Computed values

According to rev-vdW-DF2, VWAuPt (Pmmm) has a N(E) within ~0.2 eV of EF of 0.899 states/eV per atom and a Fermi-surface average of vF of 3.279 10⁵ m/s. At the r2SCAN meta-GGA level, orthorhombic Al₂Na₂PoTe₃ (Fmm2) shows a calculated band gap of 1.65 eV. At the DFT (PBEsol) level, LaSc3S4 (Pm-3m) shows a vL (polycrystal) of 6.089 km s⁻¹, a polycrystalline transverse sound velocity of 3.252 km s⁻¹ and an elastic Debye temperature θD of 402.3 K. According to HSE06 hybrid DFT, cubic TiZr₃O (Pm-3m) has a formation energy per atom of -1.11 eV per atom. At the DFT (PBEsol) level, orthorhombic ThSeF₂ (Pmmn) shows a polycrystalline transverse sound velocity of 2.263 km s⁻¹ and an elastic Debye temperature θD of 294.3 K. According to r2SCAN meta-GGA, cubic AlIrRuTi (F-43m) has a calculated band gap of 0.34 eV. At the MACE-MPA-0 (machine-learned potential) level, CrMoSi4C6 (P3m1) shows a polycrystalline shear modulus in the Voigt-Reuss-Hill approximation of 93.52 GPa, an E_VRH of 235.9 GPa, an elastic stiffness coefficient c11 of 315.1 GPa, an elastic stiffness coefficient c12 of 86.02 GPa, an elastic stiffness coefficient c13 of 90.10 GPa and an elastic stiffness coefficient c33 of 320.9 GPa. At the HISS level, hexagonal InTaSe₂ (P-6m2) shows an atomic volume of 23.5 Å^3/atom. At the PET-OMat-S (machine-learned potential) level, pyrochlore Ti₂Lu₂O₇ ((001) in-plane biaxial strain of +1%) shows an atomic volume of 11.6 Å^3/atom. According to r2SCAN meta-GGA, Fr2SeS2 (Cmc21) has a formation energy per atom of -0.95 eV per atom. According to PET-OMAD-S (machine-learned potential), tetragonal Cd₃SnTe₄ (I-42m) has an atomic volume of 36.8 Å^3/atom. According to r2SCAN+SOC, orthorhombic TiNbSi₂ (Amm2) has an atomic volume of 15.0 Å^3/atom. At the DFT (PBEsol) level, monoclinic Bi₃Sn₂Zn₂As (C2) shows a crystallographic density Dx of 7.040 g cm⁻³, a ⟨dNN⟩ of 2.595 Å, a lattice parameter a of 14.10 Å, a b lattice parameter of 6.337 Å, a unit cell dimension c of 6.273 Å and a conventional-cell β of 115.8 degrees. At the vdW-DF level, rhombohedral CoLu₂MgO₆ (R-3) shows a net spin moment of 0.10 Bohr magnetons per atom. According to r2SCAN meta-GGA, MgCuTeF (P4/nmm) has a formation energy per atom of -1.47 eV per atom. At the SevenNet-l3i5 (machine-learned potential) level, rhombohedral Sr₂AsCl (R-3m) ((0001) in-plane biaxial strain of +2%) shows a strain energy Es of 3.988 meV per atom and a ⟨σ∥⟩ (tension positive) of 0.995 GPa. According to HSE12s, cubic La₃ZnO (Pm-3m) has a bulk modulus K of 64 GPa. At the DFT (PBEsol) level, BePb2SnTe4 (P2/m) shows an elastic Debye temperature θD of 192.2 K. According to PBE0, monoclinic Bi₂GaScS₆ (Pm) has a bulk modulus K of 33 GPa. According to GAM, orthorhombic Ag₂GeTe₂S (Cmc2₁) (at p = 3 GPa) has an atomic volume of 28.7 Å^3/atom. According to r2SCAN meta-GGA, tetragonal Ru₂HfB₂ (I4/mmm) has an atomic volume of 12.0 Å^3/atom. At the PBEsol+SOC level, orthorhombic MnMg₄Se₂Te₃ (Imm2) (remark: not the ground state) shows a net spin moment of 0.50 Bohr magnetons per atom. At the BEEF-vdW level, Ir2Zn3 (P-3m1) shows an elastic stiffness coefficient c44 of 28.84 GPa, a ν_VRH of 0.349, a vL (polycrystal) of 4.027 km s⁻¹, a polycrystalline transverse sound velocity of 1.941 km s⁻¹ and an elastic Debye temperature θD of 255.5 K. According to HSE06 hybrid DFT, In2Ga2AsP2Sb (P2) (-1% biaxial strain in the (100) plane) has a calculated minimum direct band gap of 0.683 eV.